First-principles data

tetragonal WRh4Pt4 (#139) was studied in PBEsol (remark: without LO-TO splitting), where its highest Γ-point phonon frequency equals 214 1/cm.
Sb substituting for S (next to 3 Ba and 3 Ca) in Ba2CaS3 (P-3m1) (1 in 12) was studied in r2SCAN, where its lattice parameter a equals 4.436 Å, its c equals 10.75 Å, its avg. dopant–NN distance (6 neighbors) equals 3.234 Å and its per-atom volume change ΔV/V0 equals 3.207 %.